Calculated properties

At the HSE06 level, a P-for-Hf substitution in monoclinic hafnium dioxide (charge 0, spin 1/2, about C1 symmetry, nucleus: O with 3 Hf at 2.09 to 2.16 Å, 2.65 Å from the atom with the most spin) (remark: this charge is never the stable one) shows a Fermi contact hyperfine coupling a<sub>iso</sub> of ¹⁷O of -16.1 MHz, a ¹⁷O anisotropic hfi parameter (A∥ − a)/2 of -6.52 MHz, an electric quadrupole interaction constant eQV_zz/h of O-17 of 0.86 MHz, an asymmetry parameter η of 0.20, a local spin population from Voronoi analysis of 0.044 electrons and a spin-up minus spin-down s occupation in the atom's PAW sphere of 0.002 electrons.
At the HSE06 level, Al on Si's site next to interstitial Cu in α-quartz SiO2 [P3221] (charge +1, spin 1/2, about C1 symmetry, nucleus: O with 1 Si at 1.64 Å, 1 Al at 1.81 Å and 1 Cu at 1.99 Å, 1.99 Å from the atom with the most spin) shows a Fermi contact hyperfine coupling a<sub>iso</sub> of ¹⁷O of -44.7 MHz, a ¹⁷O anisotropic hfi parameter (A∥ − a)/2 of -14.3 MHz, an electric quadrupole interaction constant eQV_zz/h of O-17 of 4.67 MHz, an asymmetry parameter η of 0.54, a local spin population from Voronoi analysis of 0.077 electrons and a spin-up minus spin-down s occupation in the atom's PAW sphere of 0.006 electrons.
According to PBEsol on HSE06 geometries, a Ga-for-Hf substitution in monoclinic ordered Hf<sub>0.5</sub>Zr<sub>0.5</sub>O<sub>2</sub> [#7] (polar orthorhombic phase, Hf and Zr in alternate (001) planes, charge -2, spin 1/2, about C1 symmetry, nucleus: O with 2 Zr at 2.06 to 2.16 Å and 1 Hf at 2.09 Å, 2.67 Å from the atom with the most spin) (remark: this charge is never the stable one) has a Fermi contact hyperfine coupling a<sub>iso</sub> of ¹⁷O of -28.1 MHz, a ¹⁷O anisotropic hfi parameter (A∥ − a)/2 of -3.12 MHz and a local spin population from Voronoi analysis of 0.040 electrons.
At the HSE06 level, a Co-for-Ga substitution in monoclinic IGZO [#10] (Ga and Zn ordered in rows, charge 0, spin 2, about Cs symmetry, nucleus: O with 1 Co at 1.91 Å, 2 Zn at 1.98 Å and 1 Ga at 2.10 Å, 1.91 Å from the atom with the most spin) shows a Fermi contact hyperfine coupling a<sub>iso</sub> of ¹⁷O of -15.4 MHz, a ¹⁷O anisotropic hfi parameter (A∥ − a)/2 of -4.12 MHz, an electric quadrupole interaction constant eQV_zz/h of O-17 of 2.45 MHz, an asymmetry parameter η of 0.36, a local spin population from Voronoi analysis of 0.160 electrons and a spin-up minus spin-down s occupation in the atom's PAW sphere of 0.008 electrons.
According to HSE06, C on Al's site next to interstitial H in α-Al2O3 [R-3c] (charge +1, spin 1/2, about C1 symmetry, nucleus: O with 4 Al at 1.84 to 1.97 Å, 2.55 Å from the atom with the most spin) (remark: this charge is never the stable one) has a Fermi contact hyperfine coupling a<sub>iso</sub> of ¹⁷O of -8.61 MHz, a ¹⁷O anisotropic hfi parameter (A∥ − a)/2 of -3.17 MHz, an electric quadrupole interaction constant eQV_zz/h of O-17 of 2.52 MHz, an asymmetry parameter η of 0.57, a local spin population from Voronoi analysis of 0.020 electrons and a spin-up minus spin-down s occupation in the atom's PAW sphere of 0.001 electrons.
At the DD-PBE0 on HSE06 geometries level, a Si-for-Zr substitution in monoclinic zirconium oxide (charge -1, spin 1/2, about C1 symmetry, nucleus: O with 1 Si at 1.66 Å and 2 Zr at 2.13 to 2.22 Å, 1.66 Å from the atom with the most spin) shows a Fermi contact hyperfine coupling a<sub>iso</sub> of ¹⁷O of -62.7 MHz, a ¹⁷O anisotropic hfi parameter (A∥ − a)/2 of -8.57 MHz, an electric quadrupole interaction constant eQV_zz/h of O-17 of -3.27 MHz and a local spin population from Voronoi analysis of 0.053 electrons.
At the PBEsol on HSE06 geometries level, the O–Al complex (O<sub>i</sub>–Al<sub>Si</sub>) in beta-silicon nitride (charge +1, spin 1, about C1 symmetry, nucleus: O with 1 N at 1.45 Å and 1 Al at 1.92 Å, part of the defect, 3.63 Å from the atom with the most spin) shows a Fermi contact hyperfine coupling a<sub>iso</sub> of ¹⁷O of -8.05 MHz, a ¹⁷O anisotropic hfi parameter (A∥ − a)/2 of -27.4 MHz and a local spin population from Voronoi analysis of 0.328 electrons.
According to PBEsol on HSE06 geometries, a Cu-for-Ga substitution in β-gallia [#12] (charge 0, spin 1, on the Ga site with 6 O at a mean 2.00 Å, about Cs symmetry, nucleus: O with 3 Ga at 1.87 to 2.07 Å and 1 Cu at 2.05 Å, 2.05 Å from the atom with the most spin, mean of 2 alike) has a Fermi contact hyperfine coupling a<sub>iso</sub> of ¹⁷O of -21.0 MHz, a ¹⁷O anisotropic hfi parameter (A∥ − a)/2 of -11.4 MHz, an electric quadrupole interaction constant eQV_zz/h of O-17 of -2.31 MHz and a local spin population from Voronoi analysis of 0.136 electrons.
According to PBEsol on HSE06 geometries, Al on La's site in hexagonal La2O3 [P-3m1] (charge +1, spin 1/2, about Cs symmetry, nucleus: O with 4 La at 2.38 to 2.44 Å, 2.96 Å from the atom with the most spin, mean of 2 alike) has a Fermi contact hyperfine coupling a<sub>iso</sub> of ¹⁷O of -1.71 MHz, a ¹⁷O anisotropic hfi parameter (A∥ − a)/2 of -6.06 MHz, an electric quadrupole interaction constant eQV_zz/h of O-17 of -0.85 MHz and a local spin population from Voronoi analysis of 0.038 electrons.
According to r²SCAN on HSE06 geometries, an O self-interstitial in cassiterite (stannic oxide) (charge +1, spin 1/2, about C1 symmetry, nucleus: O with 1 O at 1.31 Å and 2 Sn at 2.09 to 2.34 Å, part of the defect and with the most spin, mean of 2 alike) (remark: in a test radical the isotropic part was over 25% off the all-electron value) has a Fermi contact hyperfine coupling a<sub>iso</sub> of ¹⁷O of -61.8 MHz and a ¹⁷O anisotropic hfi parameter (A∥ − a)/2 of -79.3 MHz.
According to PBEsol on HSE06 geometries, a N-for-O substitution in magnesia (charge 0, spin 1/2, about D3d symmetry, nucleus: O with 6 Mg at 2.08 to 2.11 Å, 3.01 Å from the atom with the most spin, mean of 6 alike) has a Fermi contact hyperfine coupling a<sub>iso</sub> of ¹⁷O of 1.65 MHz, a ¹⁷O anisotropic hfi parameter (A∥ − a)/2 of -0.12 MHz, an electric quadrupole interaction constant eQV_zz/h of O-17 of 0.41 MHz and a local spin population from Voronoi analysis of -0.002 electrons.
At the DD-PBE0 on HSE06 geometries level, a Cr-for-In substitution in c-indium sesquioxide (charge 0, spin 3/2, on the In site with 6 O at a mean 2.18 Å, about S6 symmetry, nucleus: O with 4 In at 2.13 to 2.22 Å, 4.09 Å from the atom with the most spin, mean of 6 alike) shows a Fermi contact hyperfine coupling a<sub>iso</sub> of ¹⁷O of -0.86 MHz, a ¹⁷O anisotropic hfi parameter (A∥ − a)/2 of -0.20 MHz, an electric quadrupole interaction constant eQV_zz/h of O-17 of 1.37 MHz and a local spin population from Voronoi analysis of 0.003 electrons.